Calculated properties

PBEsol gives a neutral nickel-on-scandium antisite defect (13-fold site) in hexagonal Sc₆NiGa₂ (P-62m) (27 atoms per supercell, pure elements as reference) a defect formation energy of 0.73 eV.
HISS predicts that rhombohedral ordered CdSe₀.₇₅Te₀.₂₅(11-20) surface (R3m) (film thickness 4.4 Å) has a calculated smallest direct gap of 3.043 eV.
EAM (force field) predicts that monoclinic Fe₃Co₆Ni₄Pd₂ (Cm) has a bulk modulus of 158 GPa.
r2SCAN predicts that rhombohedral Nb₃W₄(0001) surface (R-3m) (film thickness 12.9 Å) has a mean distance to the nearest neighbour of 2.683 Å, a distance between the film's outermost nuclei of 11.73 Å and a shortest distance between two atoms of 2.617 Å.
rVV10 predicts that a neutral molybdenum vacancy (next to 2 Mo, 5 Se and 1 Te) in monoclinic ordered MoSe₁.₅Te₀.₅ (Pm) (24 atoms per supercell, pure elements as reference) has a defect formation energy of 2.46 eV.
r2SCAN+D3(BJ) gives ZrTaSn2S8 (P2/m) a lattice constant a of 6.219 Å, a lattice constant b of 3.577 Å and a lattice constant c of 11.78 Å.
r2SCANh predicts that a neutral sulfur vacancy (site 2 of 3) in hexagonal La₃CrAlS₇ (P6₃) (24 atoms/cell) has a calculated gap between filled and empty levels of 0.789 eV, a net spin moment of the cell of 8 μB and a largest spin moment on one atom of 3.930 μB.
mBEEF gives a (001) film of AuAg4 (about 10 Å thick ({100} on the underlying cubic axes), with Pd for the outermost Ag) a work function of 5.06 eV.
LDA gives a neutral fluorine vacancy in hexagonal BiSF (P6₃mc) (24 atoms per supercell, pure elements as reference) (remark: doubtful: it includes the strain energy of another functional's geometry) a defect formation energy of 4.12 eV.
DD-RSH-CAM predicts that ZrSn3S6Se2 (P3m1) has a calculated widest gap near the Fermi level of 1.510 eV and a calculated gap between filled and empty levels of 1.510 eV.
r2SCAN predicts that a bismuth atom occupying a selenium lattice site (next to 5 Ag and 1 Te) in tetragonal ordered Ag₂Te₀.₅Se₂.₅ (I4/m) (sublattice concentration 1/15) has a density of states within about 0.4 eV of the Fermi level of 0.414 states/eV per atom.
r2SCAN gives a vanadium atom occupying a titanium lattice site in Cu3Au-type TiIr₃ (sublattice concentration 1/8) a density of states within about 0.4 eV of the Fermi level of 0.666 states/eV per atom.
HSE06+D3 predicts that a sheet of TaO2I (Cmcm) (2 layers) has an ionization potential of 6.13 eV.
r2SCAN gives rhombohedral CoNi₂Cu₅(11-20) surface (R3m) (film thickness 3.7 Å) a surface energy of 2.07 J/m².
AM05 gives trigonal Zr₆RhAs₂ (P31m) a density of states within about 0.4 eV of the Fermi level of 0.830 states/eV per atom.
HSE03 predicts that TiNb2Si3Ge3 (C2) has a calculated band gap of 0.00 eV.
WC gives trigonal Na₂Nb₂Se₃S (P3m1) a mean electron mass of 0.57 electron masses.
PET-OMat-S (machine-learned potential) gives a neutral Al vacancy in Mo2Al (P-3m1) (27-atom cell, Al-rich) a defect formation energy of 2.70 eV.
HSE06+D3 predicts that a two-dimensional structure of trigonal CdAt₂ (P-3m1) (2-layer) has an electron affinity of 3.81 eV.
LDA predicts that hexagonal Ag₃Te(0001) surface (P6₃/mmc) (film thickness 4.7 Å) (remark: doubtful) has a work function of 4.56 eV.
GAM predicts that a tantalum atom occupying a magnesium lattice site in pyrite-type magnesium peroxide (sublattice concentration 1/8) (remark: doubtful: the cell isn't fully relaxed) has a net spin moment of the cell of 3 μB and a largest spin moment on one atom of 0.665 μB.
HSE06 gives tetragonal MgLa₂Co₂ (P4/mbm) (remark: doubtful: it includes the strain energy of another functional's geometry) an energy of formation of 0.26 eV per atom.
HSE06 predicts that a platinum atom occupying an iridium lattice site (site 1 of 2) in orthorhombic Ir₂Si (Pnma) (sublattice concentration 1/16) (remark: doubtful: it includes the strain energy of another functional's geometry) has a substitution energy of 0.07 eV.
TASK predicts that tetragonal KCaAs(100) surface (P4/nmm) (film thickness 12.7 Å) has an ionization potential of 3.21 eV.